Task: estimate the GFN1-xTB (tight binding) result for ordered Sn0.25Si0.625Ge0.125 (P3m1, No. 156).
Answer: volume per atom 24.7 Å³/atom

Q: What does r2SCAN+D3(BJ) give for a free-standing 2D crystal of W2NbS6 (Cm, No. 8) (1-layer slab)?
A: The mean nearest-neighbor separation is 2.412 Å, the separation of the outermost nuclei along the surface normal is 3.123 Å, the lattice parameter a is 3.238 Å and the lattice constant b is 16.85 Å.